r2SCAN meta-GGA gives CoRu₃Si₅W (No. 99) (-1.2% equibiaxial strain in (001)) a mean atomic volume of 12.1 A^3/atom.

DFT (PBEsol) predicts that Cd₂HgMgS₄ (No. 121) (uniaxial strain ∥ [100]: +0.8%) has a computed energy band gap of 1.11 eV.

SOGGA11 gives AlAu₂BaGa (No. 25) ([010]–[001] shear strain: +1.2%) a density of states within about 0.2 eV of the Fermi energy of 0.585 states/eV per atom.

AM05 gives Cr₃Pd (No. 223) (remark: doubtful) a density of states within about 0.2 eV of the Fermi energy of 1.435 states/eV per atom.

r2SCAN+D3(BJ) predicts that Mo₃Se₇TeV (No. 156) has a density of states within about 0.4 eV of the Fermi energy of 0.162 states/eV per atom, a spin polarisation near the Fermi level of -12.91 % and a largest on-site spin moment of 1.111 μ_B.

HLE17 gives AlCo3 (Pm-3m) (+1.5% biaxial strain in the (001) plane) a total magnetic moment per atom of 1.06 μB/atom.

r2SCAN meta-GGA gives C₃CrTaW₂ (No. 160) a mean atomic volume of 11.0 A^3/atom.

BEEF-vdW predicts that Co₅NiRh₄ (No. 187) (+3% uniaxial deformation along [112̄0], cell otherwise fixed) has a total magnetic moment per atom of 1.09 μB/atom.

r2SCAN+rVV10 gives NV₄ (No. 221) (+1% equibiaxial strain in (110)) a mean atomic volume of 11.8 A^3/atom.

rev-vdW-DF2 predicts that As₄C₅ (No. 161) (under 6 GPa) has a computed energy band gap of 0.00 eV.

r2SCAN meta-GGA gives Ca₄In₃Rh (No. 25) a computed energy band gap of 0.00 eV.

DFT (PBEsol) predicts that AgLaO₂ (No. 166) has a modulus of rigidity (Hill average) of 24.22 GPa, a Young's modulus (Voigt–Reuss–Hill average) of 67.35 GPa, an elastic tensor component C11 of 153.9 GPa, an elastic tensor component C12 of 65.82 GPa and an elastic tensor component C13 of 72.65 GPa.